{"formula": "Co1 Ru1 Se2", "sg": "P-4m2, tetragonal", "xc": "r2SCAN+rVV10", "layer exfoliation energy [meV/Å^2]": 27.0, "exfoliation energy E_exf [meV/atom]": 96, "monolayer density of states at the Fermi level [per eV per atom]": 0.36, "monolayer work function [eV]": 4.05, "layer thickness between outermost atomic planes [Å]": 2.84}
{"formula": "Cl7 Te1 V3", "sg": "P3m1, trigonal", "xc": "r2SCAN+U+rVV10", "layer exfoliation energy [meV/Å^2]": 11.4, "exfoliation energy E_exf [meV/atom]": 45, "exfoliation energy for a more favorable stacking order [meV/Å^2]": 11.9}
{"formula": "C14H14N2Na2O5", "sg": "Pc, monoclinic", "xc": "r2SCAN+rVV10", "layer exfoliation energy [meV/Å^2]": 13.2, "exfoliation energy E_exf [meV/atom]": 8, "ΔV_vac across the monolayer [eV]": 0.56, "layer thickness between outermost atomic planes [Å]": 14.59, "bulk layer spacing d [Å]": 14.90}
{"formula": "B1 F6 In3", "sg": "Cmcm, orthorhombic", "xc": "r2SCAN+rVV10", "layer exfoliation energy [meV/Å^2]": 11.4, "exfoliation energy E_exf [meV/atom]": 27, "exfoliation energy for a more favorable stacking order [meV/Å^2]": 12.5, "ionisation energy I of the free-standing layer [eV]": 5.74}
{"formula": "I2 Pb1", "sg": "R-3m, rhombohedral", "xc": "r2SCAN+rVV10", "layer exfoliation energy [meV/Å^2]": 11.0, "exfoliation energy E_exf [meV/atom]": 66, "exfoliation energy for a more favorable stacking order [meV/Å^2]": 11.2}
{"formula": "F12 Ni1 Ta2", "sg": "P-1, triclinic", "xc": "r2SCAN+U+rVV10", "layer exfoliation energy [meV/Å^2]": 17.8, "exfoliation energy E_exf [meV/atom]": 28, "ionisation energy I of the free-standing layer [eV]": 9.71}
{"formula": "Bi1 Si1 Te3", "sg": "R-3, rhombohedral", "xc": "r2SCAN+rVV10", "layer exfoliation energy [meV/Å^2]": 16.2, "exfoliation energy E_exf [meV/atom]": 75, "ionisation energy I of the free-standing layer [eV]": 5.52}
{"formula": "Br3 Rh1", "sg": "C2/m, monoclinic", "xc": "r2SCAN+rVV10", "layer exfoliation energy [meV/Å^2]": 15.1, "exfoliation energy E_exf [meV/atom]": 65, "ionisation energy I of the free-standing layer [eV]": 6.44, "electron affinity EEA of the free-standing monolayer [eV]": 4.63}
{"formula": "C22H24Eu2O16", "sg": "P-1, triclinic", "xc": "r2SCAN+rVV10", "layer exfoliation energy [meV/Å^2]": 22.8, "exfoliation energy E_exf [meV/atom]": 24, "exfoliation energy E_exf with the layer frozen at its bulk geometry [meV/Å^2]": 36.3, "ionisation energy I of the free-standing layer [eV]": 6.42}
{"formula": "C3H5CuN4S", "sg": "P2_1/c, monoclinic", "xc": "r2SCAN+rVV10", "layer exfoliation energy [meV/Å^2]": 16.6, "exfoliation energy E_exf [meV/atom]": 20, "ionisation energy I of the free-standing layer [eV]": 4.04, "electron affinity EEA of the free-standing monolayer [eV]": 1.41, "layer thickness between outermost atomic planes [Å]": 9.77}
{"formula": "S1 Ta1 Te1", "sg": "P2_1/m, monoclinic", "xc": "r2SCAN+rVV10", "layer exfoliation energy [meV/Å^2]": 23.3, "exfoliation energy E_exf [meV/atom]": 87, "exfoliation energy for a more favorable stacking order [meV/Å^2]": 24.3, "monolayer density of states at the Fermi level [per eV per atom]": 0.38, "monolayer work function [eV]": 5.29}
{"formula": "In1 Sb2 Se1", "sg": "R3m, rhombohedral", "xc": "r2SCAN+rVV10", "layer exfoliation energy [meV/Å^2]": 28.1, "exfoliation energy E_exf [meV/atom]": 102, "monolayer density of states at the Fermi level [per eV per atom]": 0.68, "ΔV_vac across the monolayer [eV]": 0.92, "layer thickness between outermost atomic planes [Å]": 5.26}
{"formula": "Bi1 Gd1 I2 O2", "sg": "P4mm, tetragonal", "xc": "r2SCAN+rVV10", "layer exfoliation energy [meV/Å^2]": 17.3, "exfoliation energy E_exf [meV/atom]": 46, "ΔV_vac across the monolayer [eV]": 0.45}
{"formula": "Hf1 Se5", "sg": "Cmcm, orthorhombic", "xc": "r2SCAN+rVV10", "layer exfoliation energy [meV/Å^2]": 16.9, "exfoliation energy E_exf [meV/atom]": 64, "monolayer work function [eV]": 5.12, "layer thickness between outermost atomic planes [Å]": 5.16, "bulk layer spacing d [Å]": 6.87}
{"formula": "C14H10Cl4Fe2N8", "sg": "P2_1/c, monoclinic", "xc": "r2SCAN+rVV10", "layer exfoliation energy [meV/Å^2]": 17.3, "exfoliation energy E_exf [meV/atom]": 13, "ionisation energy I of the free-standing layer [eV]": 3.48, "electron affinity EEA of the free-standing monolayer [eV]": 2.53}
{"formula": "Np1 Se3", "sg": "P2_1/m, monoclinic", "xc": "r2SCAN+rVV10", "layer exfoliation energy [meV/Å^2]": 18.6, "exfoliation energy E_exf [meV/atom]": 54, "monolayer density of states at the Fermi level [per eV per atom]": 0.11, "band overlap energy of an isolated layer [eV]": 0.09}